{"formula": "monoclinic VNaO2F2", "sg": "P2_1", "case": "Ta atom occupying a vanadium lattice site (Ta_{V}), 1 in every 4 substituted", "xc": "DFT-r2SCAN", "ΔE_sub [eV]": -1.85}
{"formula": "hexagonal CaP", "sg": "P-62m", "case": "As atom occupying a P lattice site (AsP) (site 2 of 2), 1 in every 36 substituted", "xc": "r2SCAN+SOC", "remark": "doubtful: it includes the strain energy of another functional's geometry", "ΔE_sub [eV]": 0.02}
{"formula": "Cs2NaYbCl6", "sg": "Fm-3m", "case": "Ca substituting for Na, 1 in 4", "xc": "rev-vdW-DF2", "ΔE_sub [eV]": 0.84}
{"formula": "monoclinic Rh10GeAs4", "sg": "C2/m", "case": "Co atom occupying a Rh lattice site (CoRh) (site 4 of 5), 1 in every 30 substituted", "xc": "MACE-MPA-0 (machine-learned potential)", "ΔE_sub [eV]": 0.89}
{"formula": "monoclinic Sr3SiCl2", "sg": "C2/m", "case": "Se atom occupying a Cl lattice site (SeCl), 1 in every 10 substituted", "xc": "DFT-HSE06", "ΔE_sub [eV]": -0.02}
{"formula": "triclinic KGeTe3", "sg": "P-1", "case": "Sr atom occupying a K lattice site (SrK), 1 in every 6 substituted", "xc": "TM", "remark": "doubtful: it includes the strain energy of another functional's geometry", "ΔE_sub [eV]": -0.79}
{"formula": "TiV3C2P2", "sg": "P3m1", "case": "S substituting for P (next to 3 Ti and 3 V), 1 in 8", "xc": "TM", "remark": "doubtful: it includes the strain energy of another functional's geometry", "ΔE_sub [eV]": -0.44}
{"formula": "trigonal ZrHf3S2Se6", "sg": "P3m1", "case": "P atom occupying a S lattice site (PS) (site 1 of 2), 1 in every 8 substituted", "xc": "r2SCAN+rVV10", "ΔE_sub [eV]": 2.74}
{"formula": "rhombohedral Al4Pd3Ir", "sg": "R3", "case": "Ga atom occupying an Al lattice site (GaAl) (next to 6 Al, 2 Ir and 5 Pd), 1 in every 16 substituted", "xc": "DFT-r2SCAN", "ΔE_sub [eV]": 0.66}
{"formula": "monoclinic NbTlOF4", "sg": "C2", "case": "Ge atom occupying a Nb lattice site (GeNb), 1 in every 4 substituted", "xc": "AM05", "remark": "doubtful: it includes the strain energy of another functional's geometry", "ΔE_sub [eV]": 7.00}
{"formula": "rhombohedral WNb2HfC3", "sg": "R3m", "case": "Mo atom occupying a Nb lattice site (MoNb) (3-fold site), 1 in every 14 substituted", "xc": "MACE-MPA-0 (machine-learned potential)", "ΔE_sub [eV]": 0.68}
{"formula": "monoclinic Sn2Au4Sb", "sg": "P2_1/m", "case": "Ga atom occupying an Au lattice site (GaAu) (7-fold site), 1 in every 16 substituted", "xc": "r2SCAN+SOC", "remark": "doubtful: it includes the strain energy of another functional's geometry", "ΔE_sub [eV]": 0.35}
{"formula": "Sc2TiO5", "sg": "Cmc21", "case": "Mn substituting for Sc (site 1 of 2), 1 in 12", "xc": "r2SCAN+rVV10", "ΔE_sub [eV]": 4.78}
{"formula": "orthorhombic Ga3In4P6As", "sg": "Imm2", "case": "Sb atom occupying a P lattice site (SbP) (site 6 of 6), 1 in every 12 substituted", "xc": "AM05", "remark": "doubtful: it includes the strain energy of another functional's geometry", "ΔE_sub [eV]": 0.66}
{"formula": "tetragonal AlAg3La", "sg": "I4mm", "case": "Sn atom occupying an Al lattice site (SnAl), 1 in every 5 substituted", "xc": "optB88-vdW", "remark": "doubtful: it includes the strain energy of another functional's geometry", "ΔE_sub [eV]": 0.07}
{"formula": "LaCoAl", "sg": "Pbcm", "case": "Ir substituting for Co, 1 in 8", "xc": "DFT-r2SCAN", "ΔE_sub [eV]": -1.76}
{"formula": "Zr6CoSn2", "sg": "P-62m", "case": "Sc substituting for Zr (13-fold site), 1 in 18", "xc": "DFT-HSE06", "remark": "doubtful: it includes the strain energy of another functional's geometry", "ΔE_sub [eV]": -0.01}
{"formula": "trigonal ZnMg3Si2O8", "sg": "P-3m1", "case": "Ge atom occupying a Si lattice site (GeSi), 1 in every 6 substituted", "xc": "DFT-r2SCAN", "ΔE_sub [eV]": 3.62}
{"formula": "trigonal Zn2Hg3MgTe6", "sg": "P3m1", "case": "In atom occupying a Hg lattice site (InHg) (site 1 of 3), 1 in every 9 substituted", "xc": "DFT-HSE06", "remark": "doubtful: it includes the strain energy of another functional's geometry", "ΔE_sub [eV]": 0.43}
{"formula": "tetragonal Sn3RuSr", "sg": "I4mm", "case": "Pb atom occupying a Sn lattice site (PbSn) (6-fold site), 1 in every 15 substituted", "xc": "DFT-HSE06", "ΔE_sub [eV]": 0.38}
{"formula": "orthorhombic Sc5Si2Sb", "sg": "Fmmm", "case": "Hf atom occupying a Sc lattice site (HfSc) (9-fold site), 1 in every 20 substituted", "xc": "DFT-HSE06", "ΔE_sub [eV]": 0.37}
{"formula": "monoclinic In6NPAs4", "sg": "Pm", "case": "Te atom occupying an As lattice site (TeAs) (site 2 of 4), 1 in every 8 substituted", "xc": "DFT-r2SCAN", "ΔE_sub [eV]": 0.18}
{"formula": "trigonal InCuLa", "sg": "P31m", "case": "Sn atom occupying an In lattice site (SnIn), 1 in every 9 substituted", "xc": "DFT-HSE06", "ΔE_sub [eV]": -0.33}
{"formula": "tetragonal Fe5USi3", "sg": "P4/mmm", "case": "As atom occupying a Si lattice site (AsSi) (8-fold site), 1 in every 12 substituted", "xc": "DFT-PBEsol", "remark": "doubtful", "ΔE_sub [eV]": 0.94}